{"formula": "Be on Ru's site in amorphous Ru70Ta30", "case": "mean over sites", "xc": "PBEsol on r2SCAN geometries", "remark": "not checked against measurements; a learned potential made the glass; some hops differ from the host atom's; sites were chosen for an easy hop of the host's atom", "binding energy of the solute–V_Ru pair at neighbouring sites (positive = bound) [eV]": 0.02}
{"formula": "gas-phase reaction PtHCl(CO)₂ + H₂ → PtH₂(CO)₂ + HCl", "xc": "transition-state theory with Eckart tunneling on CCSD(T)//ωB97X-D3(BJ)", "remark": "the same calculation in ωB97M-V missed its lab check on rates; its basis overbinds saddles with such heavy atoms, so the barrier is probably too low", "base-10 logarithm of the limiting high-pressure rate constant k∞ in cm³ molecule⁻¹ s⁻¹ at 100 °C": -29.9, "base-10 logarithm of the limiting high-pressure rate constant k∞ in cm³ molecule⁻¹ s⁻¹ at 200 °C": -26.1, "base-10 logarithm of the limiting high-pressure rate constant k∞ in cm³ molecule⁻¹ s⁻¹ at 300 °C": -23.7, "base-10 logarithm of the limiting high-pressure rate constant k∞ in cm³ molecule⁻¹ s⁻¹ at 400 °C": -21.9}
{"formula": "H₂O on C₂H₅-precovered Ru(101̄5) (5.9 C₂H₅/nm²)", "case": "A = 1.35 nm²", "xc": "r2SCAN+rVV10//rev-vdW-DF2", "remark": "the same calculation in rev-vdW-DF2 missed its lab check on clean surfaces; the layer has a lower arrangement that the search missed; the search may have missed a lower arrangement of the layer; it binds differently on the clean surface", "ΔE_ads relative to the clean surface (positive = weaker adsorption) [eV]": 0.57}
{"formula": "DB_In (back bonds to 2 P + 1 O) near the Al₂O₃/InP interface on the In-terminated (001) face of InP", "case": "0.4 Å into the InP from interface 2, the lower cation-terminated (001) face of InP against Al2O3, total charge +1, reaction: In-H + H in a bond of the channel → bare In + H2", "xc": "HISS", "remark": "one path at one site in one model; the bonds that change differ from those named; the reactants have a lower arrangement; not checked against measurements", "initial state energy (EIS) with respect to the isolated neutral DB, gaseous H₂ and a hole at the InP valence band edge [eV]": -0.99}
{"formula": "gaseous Mg(NCO)2", "case": "name: bis(isocyanato)magnesium", "xc": "binary-encounter-Bethe (BEB) theory on G0W0 levels//ωB97X-D3(BJ)", "remark": "not checked against measurements", "total electron-impact ionization cross section at 100 eV [Å²]": 11.6, "total electron-impact ionization cross section at 200 eV [Å²]": 9.67, "total electron-impact ionization cross section at 500 eV [Å²]": 5.91, "total electron-impact ionization cross section at 1000 eV [Å²]": 3.64}
{"formula": "isolated As adatom on the bare GaAs(110) surface", "xc": "DFT-PBEsol", "remark": "not checked against measurements", "energy change on adsorbing an isolated atom on the surface (negative if bound) [eV]": -2.287}
{"formula": "InP", "sg": "F-43m", "case": "interstitial Cu at the In core of the perfect 60° dislocation, Burgers vector 1/2⟨110⟩, line along ⟨110⟩, glide plane (111), core structure: glide set, with a 5/7 ring and a single period, one defect per 16.7 Å of line", "xc": "HSE06 on r2SCAN geometries", "remark": "the same calculation in r2SCAN missed its lab check in Si; includes the potential of a charged line, which depends on the cell", "Eb to the dislocation (Eb > 0 attractive), EF − E_VBM = 0.24 eV [eV]": 0.08, "Eb to the dislocation (Eb > 0 attractive), EF − E_VBM = 1.2 eV [eV]": 0.50}
{"formula": "a 6-layer stack of WSe2 in AbA BcB CaC AbA BcB AbA stacking", "case": "sites lettered from the bottom, anions in capitals", "xc": "rev-vdW-DF2 with spin-orbit coupling", "remark": "not checked against measurements", "calculated band gap Eg [eV]": 0.82}
{"formula": "N_O with added H near the a-SiO₂/a-InGaZnO₄ interface", "case": "6.5 Å from interface 1 on the amorphous InGaZnO₄ side", "xc": "DFT-HSE06", "remark": "one site in one model; the passivant doesn't stay bonded at the defect; this method missed its lab check", "a_iso (14N, atom with the most spin, q = +3) [MHz]": 35.9}
{"formula": "bare β-Ga2O3(010)", "case": "etch step SOCl2(g) → Cl (on 2 Ga) + SOCl (on 1 Ga and 1 O) (SOCl2 breaking its S-Cl bond), 1.37 nm² cell", "xc": "HSE06-D3(BJ)//r2SCAN+rVV10", "remark": "not checked against measurements; the surface is metastable, as it has a lower form", "Ea (from the adsorbed state) [eV]": 0.06, "transition-state energy minus the sum of the isolated reactant energies [eV]": -1.16, "reverse barrier height [eV]": 2.10}
{"formula": "AlP", "sg": "F4̄3m", "case": "cadmium on the aluminum sublattice at the Al-core 30° Shockley partial dislocation, Burgers vector 1/6⟨112⟩, line along ⟨110⟩, glide plane (111), core structure: glide set, with its core atoms paired along the line, one defect per 15.5 Å of line", "xc": "HSE06 on r2SCAN geometries", "remark": "the same calculation in r2SCAN missed its lab check in Si; includes the potential of a charged line, which depends on the cell", "Eb to the dislocation (Eb > 0 attractive), EF − E_VBM = 1.21 eV [eV]": 1.34, "Eb to the dislocation (Eb > 0 attractive), EF − E_VBM = 2.28 eV [eV]": 0.17}
{"formula": "interstitial H in amorphous In-W oxide (In:W = 5:1)", "case": "mean over sites", "xc": "HSE06 (relaxed in HSE06)", "remark": "a learned potential made the glass; not checked against measurements; leaves out levels buried in the valence band, so may be too shallow", "occupied KS defect state energy referenced to the conduction-band minimum in the -1 charge state, as OH beside two trapped electrons [eV]": -1.48}
{"formula": "p(2×1)-O/Mo(110) (0.5 ML, threefold hollow)", "case": "C atom (in C8H21N2Si; bonded to 2 H, N and C; one of 4 alike) of reacted SiH2(NEt2)2 (split into C8H21N2Si (on O) and H (on Mo)), areal coverage of 0.55 per square nanometer", "xc": "r2SCAN ΔSCF on r2SCAN+rVV10 geometries", "remark": "its lab check passed, but had no case like this; other products may be lower", "C 1s core-level binding energy relative to EF (calibrated against one experimental peak) [eV]": 285.59}
{"formula": "hydroxylated m-HfO₂(1̄11) surface (OH coverage: 2.3 nm⁻² terminal, 2.3 nm⁻² bridging)", "case": "band of the bend of OH bonded to two Hf (mixed with the skeletal bend at Mo bonded to five F and two O; symmetric Mo-F stretch of F bonded to Hf and Mo; the lower in wavenumber of 2 such; one mode per cell) at the reacting site before the step O-MoF5* + H2O → O-MoF4(OH)* + HF (earlier: MoF6 binds at O-H and loses F as HF), simulation cell of 1.3 nm²", "xc": "r2SCAN+rVV10", "remark": "not checked against measurements; other bonds also changed, which the equation doesn't show; less sure, as it couples to atoms that were held", "IR band intensity per simulation cell (electric field along the surface normal) [km/mol]": 1.0}
{"formula": "Al₃Sc", "sg": "Pm3̄m", "case": "free-standing [111] nanowire (d = 2.15 nm), 151 atoms per unit cell, composition Al₁₁₃Sc₃₈", "xc": "RPBE on rescaled r2SCAN geometries", "remark": "this method missed its lab check on elements' work functions", "work function [eV]": 3.68}
{"formula": "P21/c HfO₂ with 9.38% of the cations replaced by Y and 9.38% by V", "case": "fully relaxed Hf₂₆Y₃V₃O₆₄ supercell, one special quasi-random structure", "xc": "DFT-r2SCAN", "remark": "not checked against measurements", "relative energy with respect to the ferroelectric Pca2_1 phase [meV per formula unit]": -25.7}